| crystal | symmetry | functional | energy relative to the wurtzite structure [meV/atom] |
|---|---|---|---|
| gallium mononitride | P4₂/mnm | DFT-r2SCAN | 55.87 |